With PET-OMat-S (machine-learned potential), we obtain for InGa4Al2Sb7 in R3m an incompressibility of 43 GPa. With HSE06, we obtain for Mn2HgSeTe2 in Cm (remark: not the ground state) an average Mn-site bond length (4 nearest neighbors) of 2.703 Å.